Q: What does optB86b-vdW give for a sheet of HfSe2?
A: The IP is 6.47 eV.

Q: What does HSE06@PBE give for substitutional nitrogen on the oxygen site (N_O) (next to 2 Si) in GeSi3O8 in P-4 (sublattice concentration 1/16) (remark: doubtful)?
A: The computed maximum gap around the Fermi energy is 2.906 eV.

Q: What does TPSS give for substitutional tantalum on the niobium site (Ta_Nb) in AlB2-type niobium diboride (doped at 1 in 8, biaxially strained by +1.2% in the (0001) plane)?
A: The density of electronic states g(E) within roughly 0.4 eV on either side of the Fermi level is 0.312 states/eV per atom.

Q: What does MACE-MPA-0 (machine-learned potential) give for substitutional antimony on the tellurium site (Sb_Te) in Sn2S3Te in P3m1 (sublattice concentration 1/4) (remark: doubtful: it includes the strain energy of another functional's geometry)?
A: The ΔE_sub is 0.66 eV.

Task: estimate the LDA result for the (100) surface of Zn3SSe2 in Cmc21 (film thickness 17.6 Å) (remark: doubtful: it includes the strain energy of another functional's geometry).
Answer: surface energy per unit area 0.50 J m⁻²

Task: estimate the MACE-MPA-0 (machine-learned potential) result for CaPbZrHfO6 in R3m.
Answer: max. Γ phonon freq. (computed cell) 784.4 cm^-1

Task: estimate the HSE06 result for the (001) surface of germanium-I (13.0 Å slab, dangling bonds saturated with H).
Answer: IP 4.99 eV

Task: estimate the PBEsol result for neutral nickel on the cobalt site (Ni_Co) in CoNiSi4 in R-3m (supercell size: 24 atoms).
Answer: mean outward displacement of first-shell atoms from the defect site 0.027 Å and maximum change in position of a host atom 0.027 Å

Q: What does PBEsol give for neutral interstitial hydrogen (H_i) in Ba4Ti2PtO10 in Cmce (supercell size: 34 atoms)?
A: The maximum change in position of a host atom is 0.480 Å.

Task: estimate the PBE result for the (111) surface of L12 LaPb3 (film thickness 8.6 Å) (remark: doubtful).
Answer: density of electronic states g(E) within roughly 0.2 eV on either side of the Fermi level 0.505 states/eV per atom

Task: estimate the PBEsol result for substitutional zirconium on the niobium site (Zr_Nb) in NbV2MoO6 in R3 (sublattice concentration 1/4) (remark: doubtful).
Answer: ΔE_sub -1.74 eV

Task: estimate the HSE06 result for a neutral titanium vacancy (V_Ti) (site 2 of 3) in titanium orthosilicate in P2 (supercell size: 36 atoms).
Answer: computed maximum gap around the Fermi energy 1.367 eV, computed HOMO-LUMO gap 0.783 eV, net magnetic moment of the simulation cell (spin only) 2 Bohr magnetons and highest spin moment of any atom 0.408 Bohr magnetons

Q: What does PBEsol give for the (100) surface of Ge4Si in C2/m (11.5 Å slab, dangling bonds saturated with H)?
A: The IP is 4.57 eV.

Q: What does PBEsol+D3 give for the (110) surface of chalcopyrite copper aluminum telluride (film thickness 10.8 Å) (remark: doubtful: it includes the strain energy of another functional's geometry)?
A: The surface energy per unit area is 0.57 J m⁻².

Q: What does r²SCAN give for NaCuSe in P4/nmm?
A: The computed band gap is 0.61 eV.

Task: estimate the HSE06 result for a (100)-oriented slab of zirconium dioxide (thickness ≈ 9 Å, Hf substituted for the outermost Zr).
Answer: IP 6.14 eV